| Compound | Case | Method | Remark | Result |
|---|---|---|---|---|
| Si(100)-(2×1), with one H on each dimer atom | etch step (*Si)2(*SiH)Si(NH2) + HCl(g) → (*Si)2SiCl(NH2) + *SiH2 (HCl breaking the Si-Si dimer bond), 1.18 nm² cell | rev-vdW-DF2//r²SCAN+rVV10 | r2SCAN+rVV10 missed its lab check on barriers; a higher saddle may lie on the way | transition-state energy relative to the separated reactants 0.66 eV; reverse barrier 1.61 eV |
| Si36O75H6 model of amorphous SiO2 with a 1:6 OH-to-Si ratio | reaction Si-OH + HBr → Si-Br + H2O of one molecule with one Si-OH bond, mean over 3 typical bonds | r²SCAN on r²SCAN+rVV10 geometries | barely checked against measurements; the glass is a bond-switching model; probably about 0.2 eV too low, to judge by coupled cluster on molecules; a higher saddle may lie on the way; at some sites it includes a lasting rearrangement of the glass; at some sites a higher saddle may lie on the way | TS energy (relative to the isolated molecule and bare glass) 1.32 eV |
| amorphous silicon oxycarbide with 9% C and no H (modelled as Si42C10O64) | reaction Si-O + CH3OH → Si-OCH3 + H-O of one molecule with one Si-O bond, at one 1.67 Å bond picked for a low transition state, with the attacked Si bonded to 4 O, and the leaving O to 2 Si at an angle of 133° to the bond | PBE0-D3(BJ) on r²SCAN+rVV10 geometries | barely checked against measurements; the glass is a bond-switching model; probably about 0.2 eV too low, to judge by coupled cluster on molecules | TS energy (relative to the isolated molecule and bare glass) -0.41 eV |
| amorphous InGaZnO4 | reaction Ga-O + CH3OH → Ga-OCH3 + H-O of one molecule with one Ga-O bond, lowest found in a search over such bonds | rev-vdW-DF2 on r²SCAN+rVV10 geometries | barely checked against measurements; a learned potential made the glass; probably about 0.2 eV too low, to judge by coupled cluster on molecules; the search is unsure in glasses with a metal; the molecule may have easier ways to react | TS energy (relative to the isolated molecule and bare glass) 0.93 eV |